DFT results

According to DFT-r2SCAN, AlAs₂In₂N [I4̄m2] has a volume of 21.8 Å³/atom. According to PET-OMat-S+D3(BJ) (machine-learned potential), Al₃GaP₆Sc₂ [P31m] has a shear modulus (Hill average) of 21.63 GPa, a Young's modulus (Hill average) of 59.38 GPa, an elastic constant C11 of 110.5 GPa, an elastic constant C12 of 64.34 GPa, an elastic constant C13 of 61.75 GPa and an elastic constant C33 of 104.9 GPa.